Compound & Symmetry & Method & Shear modulus μ [GPa] & Young's modulus [GPa] & Transverse contraction ratio & Density ρ [g/cm³] & Hydrostatic bulk modulus [GPa] & Universal anisotropy index A^U \\
\hline
Mn2AsP & P-6m2 & DFT-r2SCAN & 54.2 & 131 & 0.21 & 5.74 & 73.5 & 0.31 \\
intermetallic Ta$_2$NbMo & Fm$\bar{3}$m, #225 & DFT-r2SCAN & 50.4 & 140 & 0.39 & 13.2 & 213 & 0.55 \\
Y5Zn & P4/mmm & DFT-r2SCAN & 27.5 & 68.5 & 0.24 & 4.72 & 44.7 & 0.86 \\
intermetallic TaRu$_6$Ga$_5$ & Cmmm, #65 & DFT-r2SCAN & 110 & 286 & 0.30 & 11.4 & 238 & 0.06 \\
intermetallic La$_3$Ni$_2$Zn$_2$ & C2/m, #12 & DFT-r2SCAN & 11.2 & 31.3 & 0.40 & 6.69 & 51.6 & 2.6 \\
GaTaO4 & Pbcn & DFT-r2SCAN & 125 & 321 & 0.29 & 8.26 & 252 & 0.33 \\
C$_{14}$H$_{12}$S$_6$ & C2/c, #15 & r2SCAN+rVV10 & 6.2 & 16.0 & 0.29 & 1.64 & 11.6 & 4.2 \\
intermetallic NbNiRu & Amm2, #38 & DFT-r2SCAN & 94.4 & 251 & 0.33 & 10.1 & 244 & 0.62 \\
BaMg4Pd & Pmma & DFT-r2SCAN & 16.5 & 42.2 & 0.28 & 3.56 & 31.5 & 0.99 \\
erbium iridium germanide ErIrGe & Pnma, #62 & DFT-r2SCAN & 73.6 & 190 & 0.29 & 13.1 & 151 & 0.30 \\
LaMgAuGa2 & Imm2 & DFT-r2SCAN & 40.5 & 104 & 0.28 & 7.72 & 77.9 & 0.27 \\
intermetallic Sc$_2$AgZn & Pmma, #51 & DFT-r2SCAN & 39.6 & 103 & 0.30 & 5.69 & 84.7 & 0.74 \\